r²SCAN+rVV10 gives Ba₃LaLuS₆ (R3̄c) a CBM effective mass of 1.20 m0. r²SCAN+rVV10 gives In₃NpBr₇ (Cm) a CBM effective mass of 9.10 m0. r²SCAN gives FrClF₃ (I4/mmm) a CBM effective mass of 4.20 m0. r²SCAN predicts that Li₂HgSnF₈ (Cmmm) has a CBM effective mass of 0.66 m0. r²SCAN+rVV10 gives C₈H₂₁NO₃Se (P1̄) a CBM effective mass of 12.00 m0. r²SCAN predicts that WTeO₆ (Fm3̄m) has a CBM effective mass of 0.32 m0. r²SCAN predicts that Rb2BaPuO5 (Immm) has a CBM effective mass of 7.10 m0. r²SCAN+U gives Mn₃V₂O₈ (I4̄) a CBM effective mass of 25.00 m0. r²SCAN+U predicts that NaBaUO₄ (I4mm) has a CBM effective mass of 3.00 m0. r²SCAN+rVV10 gives Na₂CaZn₂Se₄ (C2/m) a CBM effective mass of 0.23 m0. r²SCAN+rVV10 predicts that Fr₃Rb₂AuSb₂ (R3̄m) has a CBM effective mass of 0.18 m0. r²SCAN+rVV10 gives C₁₂H₁₄ClN₅O₂S (P1̄) a CBM effective mass of 3.20 m0. r²SCAN+rVV10 predicts that LiBaNpSe₃ (Cmcm) has a CBM effective mass of 0.44 m0. r²SCAN gives MnPt2O6 (P-31m) a CBM effective mass of 1.10 m0. r²SCAN predicts that Fr₂Cu₃SnF₁₂ (R3̄m) has a CBM effective mass of 3.70 m0. r²SCAN+rVV10 gives SrCaPI (R3m) a CBM effective mass of 0.45 m0. r²SCAN+rVV10 predicts that C10H14MnN4O8 (P-1) has a CBM effective mass of 3.20 m0. r²SCAN predicts that NaSiON (Pca2₁) has a CBM effective mass of 0.47 m0. r²SCAN+rVV10 gives C₁₁H₁₆BNO₄ (P2₁) a CBM effective mass of 2.70 m0. r²SCAN+U gives Sr₃FeO₄F (I4/mcm) a CBM effective mass of 25.00 m0. r²SCAN+U gives MnV4O12 (P1) a CBM effective mass of 5.70 m0. r²SCAN gives BaZrO₃ (R3̄c) a CBM effective mass of 0.56 m0. r²SCAN+rVV10 predicts that C₁₀H₂₀N₂O₂ (P1̄) has a CBM effective mass of 21.00 m0. r²SCAN+rVV10 gives C₉H₂₀Br₄ClN (I4̄) a CBM effective mass of 1.10 m0. r²SCAN+rVV10 predicts that K₃ZnCl₅ (I4/mcm) has a CBM effective mass of 0.48 m0. r²SCAN+rVV10 gives LuScS₂Br₂ (Pmm2) a CBM effective mass of 1.70 m0. r²SCAN+rVV10 predicts that Cs₂PtBr₃Cl (Amm2) has a CBM effective mass of 0.91 m0. r²SCAN+U gives Li₆Co₂O₇ (P1̄) a CBM effective mass of 3.20 m0. r²SCAN gives CsDy2CuS4 (Cmcm) a CBM effective mass of 0.62 m0. r²SCAN+U gives LiMn₃(HSeO₃)₆(SeO₃)₂ (R3̄) a CBM effective mass of 1.50 m0. r²SCAN+rVV10 gives C24H40N2O12 (P-1) a CBM effective mass of 41.00 m0. r²SCAN gives PdIrVO₆ (P3̄1c) a CBM effective mass of 0.81 m0.